Computed values

| Formula | Symmetry | Theory | Result |
|---|---|---|---|
| tetragonal Y4Ge | I41/amd | DFT-r2SCAN | net magnetic moment 0.00 μB/atom |
| orthorhombic GeRu2O7 | C2221 | r2SCAN+rVV10 | density 6.37 g/cm³; energy above competing phases 0 meV/atom; cohesive energy 5.06 eV/atom; states at Fermi level 0.08 per eV per atom |